| crystal | space group | functional | result |
|---|---|---|---|
| CuYC | P42/mmc | DFT-LDA | near-Fermi-level density of states (DOS, window half-width ≈ 0.2 eV) 0.307 states/eV per atom |
| InLa2Te | R-3m | LAK | near-Fermi-level density of states (DOS, window half-width ≈ 0.2 eV) 0.474 states/eV per atom; average electron speed at the Fermi level 4.817 10⁵ m/s |